La4PdIn (C2/c, #15) was studied in r2SCAN meta-GGA, where its NN La–Pd separation equals 2.95 Å, its distance between nearest lanthanum atoms equals 3.35 Å and its NN La–In separation equals 3.36 Å.
Nb2V5Mo5 (C2/m, #12) was studied in r2SCAN meta-GGA, where its NN V–Mo separation equals 2.62 Å and its NN Nb–Mo separation equals 2.67 Å.